Computed values

Ru_Ni substitutional defect in amorphous Ni₅₀Ta₅₀, avg. over sites; RPBE on r2SCAN geometries (remark: the same calculation in r2SCAN missed its lab check; a learned potential made the glass; only 2 sites gave a value; sites were chosen for an easy hop of the host's atom); difference in vacancy-mediated diffusion activation energy from Ni self-diffusion, taken as barrier difference less vacancy binding energy -0.32 eV
Al_Ni substitutional defect in amorphous Ni₅₀Ta₅₀, avg. over sites; PBEsol on r2SCAN geometries (remark: the same calculation in r2SCAN missed its lab check; a learned potential made the glass; only 2 sites gave a value; sites were chosen for an easy hop of the host's atom); difference in vacancy-mediated diffusion activation energy from Ni self-diffusion, taken as barrier difference less vacancy binding energy 0.23 eV
Ir on Ni's site in amorphous Ni50Ta50, mean over sites; RPBE on r2SCAN geometries (remark: the same calculation in r2SCAN missed its lab check; a learned potential made the glass; only 2 sites gave a value; sites were chosen for an easy hop of the host's atom); difference in vacancy-mediated diffusion activation energy from Ni self-diffusion, taken as barrier difference less vacancy binding energy 0.01 eV
Sb_Ni substitutional defect in amorphous Zr₆₁Ni₃₉, avg. over sites; PBEsol on r2SCAN geometries (remark: the same calculation in r2SCAN missed its lab check; a learned potential made the glass; some hops differ from the host atom's; some hops end in hardly any well; only 2 sites gave a value; sites were chosen for an easy hop of the host's atom); difference in vacancy-mediated diffusion activation energy from Ni self-diffusion, taken as barrier difference less vacancy binding energy -0.21 eV